Calculated properties

Formula  Space group  System  Theory  Remark  Result
Sn₄SSeTe₂  P2/m  -1.5% equibiaxial strain in (001)  PET-OMAD-S (machine-learned potential)  -  energy relative to the unstrained cell 1.670 meV/atom; mean in-plane stress, positive in tension -0.700 GPa
AuSrAs  P6₃/mmc  +1.5% equibiaxial strain in (101̄0)  PET-OMat-S (machine-learned potential)  -  lowest optical phonon at the zone centre (negative if imaginary) 43.99 cm⁻¹
MgZn3S4  P3m1  -  r²SCAN+D3(BJ)-ATM  -  lowest optical phonon at the zone centre (negative if imaginary) 51.94 cm⁻¹; mean electronic relative permittivity 4.969; long-wavelength refractive index (mean over directions) 2.229; birefringence (extraordinary less ordinary index) -0.016
SnZnAc₂  Fm3̄m  +0.5% equibiaxial strain in (001)  MACE-MPA-0 (machine-learned potential)  without LO-TO splitting  highest zone-center phonon 101 cm⁻¹